Zr2CuP in Amm2 by AM05 => DOS within ~0.2 eV of EF 0.609 states/eV per atom, average vF 3.702 10⁵ m/s, ħω_p (directional average) 3.755 eV, ρ0λ averaged over transport directions 13.90 10⁻¹⁶ Ω m²